Computed values

With r2SCAN meta-GGA, we obtain for rhombohedral Ca₂PdZrO₆ (R3̄) a density of 5.07 g/cm³, an energy above competing phases of 41 meV/atom and a cohesive energy of 5.70 eV/atom.
With r²SCAN+U, we obtain for tetragonal CuHgO₂ (P4₁2₁2) a density of 8.72 g/cm³.
Calculations on ScCrTaO7 (Ima2) with r²SCAN+rVV10 yield a density of 4.69 g/cm³, an energy above competing phases of 87 meV/atom and a cohesive energy of 6.34 eV/atom.
Calculations on monoclinic ZrO₂ (P2₁/c) with r2SCAN meta-GGA yield a density of 5.78 g/cm³, an energy above competing phases of -364 meV/atom and a cohesive energy of 7.53 eV/atom. Experiment gives it a density of 5.68 g/cm³ (α, monoclinic, 293 K) and a cohesive energy of 7.59 eV per atom (atomization enthalpy at 298 K, from measured heats, thermochemical cycle).